Simulation summary

## Sr-Mg-Au-Ga compound Sr2MgAu3Ga4 [P-4m2], neutral magnesium self-interstitial (Mg_i), 30-atom cell, from the pure elements
r²SCAN-L results
remark: doubtful: it includes the strain energy of another functional's geometry
defect formation enthalpy ΔHf: 2.18 eV

## Sc7Ge2Te2 [Imm2], neutral tellurium vacancy defect (VTe) (7-fold site), 33-atom cell, from the pure elements
DFT (LDA) results
remark: doubtful: it includes the strain energy of another functional's geometry
defect formation enthalpy ΔHf: 4.26 eV

## barium molybdenum telluride BaMo6Te8 [R-3], neutral molybdenum vacancy defect (VMo), 30-atom cell, from the pure elements
DFT (LDA) results
remark: doubtful: it includes the strain energy of another functional's geometry
defect formation enthalpy ΔHf: 2.14 eV

## Ag-Cu compound Ag7Cu3 [R-3m], neutral copper vacancy defect (VCu) (12-fold site), 40-atom cell, Cu-rich
DFT-PBEsol results
defect formation enthalpy ΔHf: 1.00 eV

## Al3N2P [Cm], neutral phosphorus vacancy defect (VP) (site 2 of 2), 36-atom cell, from the pure elements
DFT-PBEsol results
defect formation enthalpy ΔHf: 1.51 eV

## strontium rhodium copper antimonide Sr2Rh4CuSb3 [P-4m2], neutral rhodium vacancy defect (VRh) (site 3 of 3), 30-atom cell, from the pure elements
SevenNet-l3i5 (machine-learned potential) results
defect formation enthalpy ΔHf: 0.44 eV

## yttrium palladium germanide Y4Pd3Ge [Pmm2], neutral hydrogen interstitial (H_i), 32-atom cell, from the pure elements
DFT (r2SCAN) results
defect formation enthalpy ΔHf: -0.56 eV

## Cd4Zn3Se2Te5 [R3m], neutral cadmium vacancy defect (VCd) (next to 1 Se and 3 Te), 42-atom cell, from the pure elements
r²SCAN+rVV10 results
remark: doubtful: it includes the strain energy of another functional's geometry
defect formation enthalpy ΔHf: 2.59 eV

## HfTiC2 [P4/nmm], neutral C vacancy (next to 1 Hf and 5 Ti), 32-atom cell, from the pure elements
DFT (r2SCAN) results
defect formation enthalpy ΔHf: 1.31 eV

## TaSiC2 [P-4m2], neutral antisite carbon on the silicon sublattice (CSi), 32-atom cell, from the pure elements
DFT (r2SCAN) results
defect formation enthalpy ΔHf: 4.76 eV

## Co-Ni-Al compound Co3Ni4Al7 [Pm], neutral aluminum vacancy defect (VAl) (site 1 of 7), 28-atom cell, from the pure elements
hybrid DFT (HSE06) results
remark: doubtful: it includes the strain energy of another functional's geometry
defect formation enthalpy ΔHf: 3.10 eV

## Sc-Ni-Bi compound Sc5Ni2Bi [I4/mcm], neutral scandium self-interstitial (Sc_i), 32-atom cell, from the pure elements
DFT (r2SCAN) results
defect formation enthalpy ΔHf: 2.22 eV

## indium gallium aluminum phosphide InGaAlP3 [Cc], neutral antisite phosphorus on the aluminum sublattice (PAl), 36-atom cell, from the pure elements
hybrid DFT (HSE06) results
remark: doubtful: it includes the strain energy of another functional's geometry
defect formation enthalpy ΔHf: 3.64 eV

## LaIr2Zn2B [P4/mmm], neutral Zn-on-B antisite, 24-atom cell, from the pure elements
hybrid DFT (HSE06) results
remark: doubtful: it includes the strain energy of another functional's geometry
defect formation enthalpy ΔHf: 2.42 eV

## Ta-Nb-Co-Al compound TaNbCo3Al3 [P4mm], neutral aluminum vacancy defect (VAl) (12-fold site), 32-atom cell, from the pure elements
hybrid DFT (HSE06) results
remark: doubtful: it includes the strain energy of another functional's geometry
defect formation enthalpy ΔHf: 2.44 eV

## magnesium copper silicide MgCu6Si2 [P4/mmm], neutral magnesium vacancy defect (VMg), 36-atom cell, from the pure elements
rev-vdW-DF2 results
remark: doubtful: it includes the strain energy of another functional's geometry
defect formation enthalpy ΔHf: 1.67 eV

## In5AlAs2Sb4 [P1], neutral antimony vacancy defect (VSb) (site 4 of 4), 36-atom cell, from the pure elements
optB88-vdW results
remark: doubtful: it includes the strain energy of another functional's geometry
defect formation enthalpy ΔHf: 2.14 eV

## Sn5Ge3Si4 [P1], neutral germanium vacancy defect (VGe) (next to 1 Ge, 2 Si and 1 Sn), 24-atom cell, from the pure elements
SOGGA results
remark: doubtful: it includes the strain energy of another functional's geometry
defect formation enthalpy ΔHf: 1.37 eV

## strontium lanthanum manganese oxide Sr2LaMn2O7 [I4mm], neutral oxygen vacancy defect (VO) (site 2 of 5), 48-atom cell, from the pure elements
DFT (r2SCAN) results
defect formation enthalpy ΔHf: 3.37 eV

## HfNi11P [C2/m], neutral Ni vacancy (next to 8 Ni and 2 P), 26-atom cell, from the pure elements
DFT-PBEsol results
defect formation enthalpy ΔHf: 0.86 eV

## SrAl2Se2Te2 [Cccm], neutral Sr vacancy, 28-atom cell, from the pure elements
DFT (LDA) results
remark: doubtful: it includes the strain energy of another functional's geometry
defect formation enthalpy ΔHf: 6.28 eV

## cesium potassium cadmium antimonide CsKCd2Sb2 [P-3m1], neutral antimony vacancy defect (VSb), 24-atom cell, from the pure elements
DFT (r2SCAN) results
defect formation enthalpy ΔHf: 2.57 eV

## ordered Sn0.0625Ge0.5625Si0.375 [R3m], neutral antisite tin on the silicon sublattice (SnSi) (site 5 of 6), 48-atom cell, from the pure elements
MACE-MPA-0 (machine-learned potential) results
defect formation enthalpy ΔHf: 0.28 eV

## Ge5Si2C9 [Pm], neutral Ge interstitial, 32-atom cell, from the pure elements
DFT-PBEsol results
remark: doubtful
defect formation enthalpy ΔHf: 2.99 eV

## Co9Se8 [I4/mmm], neutral Co vacancy (7-fold site), 34-atom cell, Se-rich
DFT (r2SCAN) results
defect formation enthalpy ΔHf: -0.21 eV

## Mg2Pt4AlSi3 [P-4m2], neutral Pt-on-Mg antisite, 40-atom cell, from the pure elements
hybrid DFT (HSE06) results
remark: doubtful: it includes the strain energy of another functional's geometry
defect formation enthalpy ΔHf: 0.38 eV

## Zr-V-Ru compound ZrV4Ru5 [P4/mmm], neutral zirconium vacancy defect (Va_Zr), 40-atom cell, from the pure elements
hybrid DFT (HSE06) results
remark: doubtful: it includes the strain energy of another functional's geometry
defect formation enthalpy ΔHf: 3.78 eV

## Lu2AlNbO7 [Cm], neutral Nb interstitial, 33-atom cell, from the pure elements
vdW-DF2 results
remark: doubtful: it includes the strain energy of another functional's geometry
defect formation enthalpy ΔHf: 4.57 eV

## uranium oxide telluride (UOTe) [P4/nmm], neutral tellurium vacancy defect (VTe), 24-atom cell, from the pure elements
DFT-PBEsol results
defect formation enthalpy ΔHf: 2.14 eV

## Ag2CuAl2 [Imm2], neutral Al-on-Cu antisite, 35-atom cell, from the pure elements
hybrid DFT (HSE06) results
remark: doubtful: it includes the strain energy of another functional's geometry
defect formation enthalpy ΔHf: 0.06 eV

## zirconium gallium antimonide Zr5Ga2Sb [Fmmm], neutral gallium vacancy defect (VGa), 32-atom cell, from the pure elements
DFT-PBEsol results
defect formation enthalpy ΔHf: 2.88 eV

## SrPt3P [Pm], neutral P vacancy, 30-atom cell, from the pure elements
hybrid DFT (HSE06) results
remark: doubtful: it includes the strain energy of another functional's geometry
defect formation enthalpy ΔHf: 2.40 eV